Computed values

| Compound | Functional | Y-C bond distance to the departing ligand in the reactant complex [Å] | Total WMBO to the leaving ligand | Relaxed bond force constant k_relaxed for the bond that dissociates [N/m] | sum of Bader atomic charges over the leaving ligand in the reactant [e] | non-ZPE-corrected dissociation energy to fragments in their unrelaxed geometries [kJ mol⁻¹] |
|---|---|---|---|---|---|---|
| gas-phase reaction YCp2Me → YCp2 + Me | PBE0-D3(BJ) | 2.376 | 0.74 | 134 | -0.69 | 331 |